Within r2SCAN+D3(BJ), monoclinic BiYS₂Se (space group #10) is found to have an E_form of -1.39 eV/atom.
Within SG4, Ca3SnTe4 (space group Pm-3m) is found to have an E_form of -1.25 eV/atom.
tetragonal Ag₃AlTi₄ (space group #139) was studied in PBEsol, where its E_form equals -0.07 eV/atom.
Within OFR2, orthorhombic CuAuBa₂ (space group #38) (remark: doubtful: it includes the strain energy of another functional's geometry) is found to have an E_form of -0.36 eV/atom.
monoclinic Au₃AgTeSe (space group #8) was studied in r2SCAN+rVV10 (remark: doubtful: it includes the strain energy of another functional's geometry), where its E_form equals -0.01 eV/atom.
Within LDA, KGaH (space group R-3m) (remark: doubtful: it includes the strain energy of another functional's geometry) is found to have an E_form of -0.26 eV/atom.
MgZn2Te3 (space group P3m1) was studied in HSE06 (remark: doubtful: it includes the strain energy of another functional's geometry), where its E_form equals -0.74 eV/atom.
Within HSE06, orthorhombic Y₃SbTe₂ (space group #71) is found to have an E_form of -1.53 eV/atom.